First-principles data

| formula | symmetry | theory | average Bader volume of Sr [Å³] | average Bader volume of Ir [Å³] | average Bader volume of Al [Å³] |
|---|---|---|---|---|---|
| SrIrAl4 | Pmma | r²SCAN | 19.2 | 41.9 | 14.6 |